Computed values

BaCaN<sub>4</sub> in C2, [001]–[010] shear strain: +3%; r²SCAN; average nearest-neighbor distance 1.643 Å; shortest Ba nearest-neighbour distance 2.590 Å; maximum first-shell Ba–neighbour separation r<sub>max</sub> 3.039 Å
FeIr<sub>6</sub>Al in P4/mmm, ↑↑↓ spin order; GGA-PBEsol; average nearest-neighbor distance 2.663 Å
MnCu<sub>2</sub>SeO<sub>6</sub> in R3, lattice parameters set to MnCu<sub>2</sub>TeO<sub>6</sub> values; GGA-PBEsol; average nearest-neighbor distance 1.843 Å; average Se-site bond length (6 nearest neighbors) 2.100 Å
Mg<sub>2</sub>Pt<sub>4</sub>B in Cmmm, -3% (001) biaxial strain, out-of-plane dimension fixed; r²SCAN; average nearest-neighbor distance 2.242 Å; shortest Pt nearest-neighbour distance 2.023 Å; maximum first-shell Pt–neighbour separation r<sub>max</sub> 2.105 Å
ScZrTaO<sub>6</sub> in P-31c, lattice parameters set to ScTiTaO<sub>6</sub> values; r²SCAN; average nearest-neighbor distance 1.991 Å; average Zr-site bond length (6 nearest neighbors) 2.059 Å
Cd3HgTe4 in Fmm2, +1.5% uniaxial strain along [110], other dimensions held; HSE; average nearest-neighbor distance 2.851 Å; shortest Cd nearest-neighbour distance 2.851 Å; maximum first-shell Cd–neighbour separation r<sub>max</sub> 2.859 Å
Au<sub>2</sub>Ga<sub>2</sub>S<sub>3</sub>Te in C2; GGA-PBEsol (remark: doubtful); average nearest-neighbor distance 2.358 Å
As<sub>4</sub>Te<sub>3</sub> in R-3m, +1.6% (0001) biaxial strain, out-of-plane dimension fixed; r²SCAN; average nearest-neighbor distance 2.801 Å; shortest Te nearest-neighbour distance 2.833 Å; maximum first-shell Te–neighbour separation r<sub>max</sub> 3.000 Å
Mg2Zn2SSe3 in R3m, on the lattice of Cd2Zn2SSe3; r²SCAN; average nearest-neighbor distance 2.510 Å; average Mg-site bond length (4 nearest neighbors) 2.565 Å
PdAlF<sub>6</sub> in C2/m, lattice parameters set to PdInF<sub>6</sub> values; r²SCAN+rVV10; average nearest-neighbor distance 1.892 Å; average Al-site bond length (6 nearest neighbors) 1.890 Å
Sn<sub>3</sub>CGe<sub>2</sub> in P-4m2, +1.5% [001] uniaxial strain, lateral dimensions fixed; r²SCAN; average nearest-neighbor distance 2.473 Å; shortest Sn nearest-neighbour distance 2.341 Å; maximum first-shell Sn–neighbour separation r<sub>max</sub> 2.615 Å
tetragonal TiRh, [100]–[001] shear strain: +1.5%; r²SCAN; average nearest-neighbor distance 2.675 Å; shortest Ti nearest-neighbour distance 2.675 Å; maximum first-shell Ti–neighbour separation r<sub>max</sub> 2.950 Å
cubic perovskite SrNbO3 in Pm-3m, +1.6% biaxial strain in the (111) plane, other dimensions held; r²SCAN; average nearest-neighbor distance 2.207 Å; shortest Sr nearest-neighbour distance 2.871 Å; maximum first-shell Sr–neighbour separation r<sub>max</sub> 2.901 Å
CaNiSi<sub>2</sub> in P6<sub>3</sub>/mmc, +2% [0001] uniaxial strain, lateral dimensions fixed; r²SCAN; average nearest-neighbor distance 2.501 Å; shortest Si nearest-neighbour distance 2.323 Å; maximum first-shell Si–neighbour separation r<sub>max</sub> 2.590 Å
D024 TiPt3 in P63/mmc, +2.25% shear strain between [0001] and [11-20]; r²SCAN; average nearest-neighbor distance 2.746 Å; shortest Ti nearest-neighbour distance 2.742 Å; maximum first-shell Ti–neighbour separation r<sub>max</sub> 2.807 Å
Y<sub>3</sub>InS<sub>6</sub> in Cmc2<sub>1</sub>, -2.25% [100] uniaxial strain, lateral dimensions fixed; HSE; average nearest-neighbor distance 2.561 Å; shortest S nearest-neighbour distance 2.415 Å; maximum first-shell S–neighbour separation r<sub>max</sub> 2.901 Å
AlMn in P4/mmm, +2.4% (001) biaxial strain, out-of-plane dimension fixed; GGA-PBEsol (remark: not the ground state); average nearest-neighbor distance 2.575 Å; shortest Al nearest-neighbour distance 2.575 Å; maximum first-shell Al–neighbour separation r<sub>max</sub> 2.857 Å
BaCa<sub>2</sub>Ag<sub>2</sub>Ga<sub>2</sub> in R-3m, lattice parameters set to BaCa<sub>2</sub>Zn<sub>2</sub>Ga<sub>2</sub> values; r²SCAN; average nearest-neighbor distance 2.895 Å; average Ag-site bond length (3 nearest neighbors) 2.658 Å
Cd4N2Se in Cmcm, on the lattice of Ca4N2Se; r²SCAN; average nearest-neighbor distance 2.475 Å; average first-shell bond length around the Cd site 2.476 Å
Re<sub>3</sub>Si in Fm-3m, lattice parameters set to Ti<sub>3</sub>Si values; r²SCAN; average nearest-neighbor distance 2.718 Å; average Re-site bond length (8 nearest neighbors) 2.718 Å
NiZrGeAs in P4/nmm, +0.75% shear strain between [110] and [001]; GGA-PBEsol; average nearest-neighbor distance 2.533 Å; shortest Ge nearest-neighbour distance 2.625 Å; maximum first-shell Ge–neighbour separation r<sub>max</sub> 2.875 Å
H<sub>3</sub>CdSBr<sub>3</sub> in P1, lattice parameters set to H<sub>3</sub>CdSI<sub>3</sub> values; rev-vdW-DF2; average nearest-neighbor distance 1.880 Å; average Br-site bond length (2 nearest neighbors) 2.467 Å
LiCu<sub>2</sub>AgZrSe<sub>4</sub> in P-42m, [001]–[100] shear strain: +3%; HSE; average nearest-neighbor distance 2.535 Å; shortest Ag nearest-neighbour distance 2.699 Å; maximum first-shell Ag–neighbour separation r<sub>max</sub> 2.709 Å
KVN<sub>2</sub> in Fd-3m, lattice parameters set to RbVN<sub>2</sub> values; HSE; average nearest-neighbor distance 2.184 Å; average K-site bond length (20 nearest neighbors) 3.465 Å
ScPtAuCu in Pmmm, +2.25% (001) biaxial strain, out-of-plane dimension fixed; r²SCAN; average nearest-neighbor distance 2.837 Å; shortest Cu nearest-neighbour distance 2.837 Å; maximum first-shell Cu–neighbour separation r<sub>max</sub> 2.895 Å
Y<sub>4</sub>Si<sub>5</sub>Ge in C2/m, +1% [001] uniaxial strain, lateral dimensions fixed; r²SCAN; average nearest-neighbor distance 2.693 Å; shortest Si nearest-neighbour distance 2.408 Å; maximum first-shell Si–neighbour separation r<sub>max</sub> 3.030 Å
TaMoCo<sub>5</sub>Pt in P4/mmm, lattice parameters set to TaMoCo<sub>5</sub>Ni values; r²SCAN; average nearest-neighbor distance 2.491 Å; average Pt-site bond length (12 nearest neighbors) 2.579 Å
BiAs<sub>2</sub>Te<sub>3</sub> in P-3m1, [1-100]–[0001] shear strain: +1.2%; r²SCAN+D3(BJ); average nearest-neighbor distance 2.899 Å; shortest Te nearest-neighbour distance 2.837 Å; maximum first-shell Te–neighbour separation r<sub>max</sub> 3.230 Å
Hf<sub>3</sub>Si in Pmmn, lattice parameters set to Ti<sub>3</sub>Si values; r²SCAN; average nearest-neighbor distance 2.688 Å; average Hf-site bond length (12 nearest neighbors) 2.812 Å
NiPd2Fe in P4/mmm, +2% biaxial strain in the (001) plane, other dimensions held; GGA-PBEsol; average nearest-neighbor distance 2.645 Å; shortest Fe nearest-neighbour distance 2.645 Å; maximum first-shell Fe–neighbour separation r<sub>max</sub> 2.722 Å
C<sub>5</sub>H<sub>4</sub>N<sub>2</sub>O<sub>3</sub>Se<sub>2</sub> in P-1, lattice parameters set to C<sub>5</sub>H<sub>4</sub>N<sub>2</sub>O<sub>3</sub>S<sub>2</sub> values; HSE06+D3; average nearest-neighbor distance 1.247 Å; average Se-site bond length (2 nearest neighbors) 1.883 Å
Rh<sub>4</sub>Ru in R-3m, lattice parameters set to Rh<sub>4</sub>Ni values; GGA-PBEsol; average nearest-neighbor distance 2.610 Å; average Ru-site bond length (12 nearest neighbors) 2.629 Å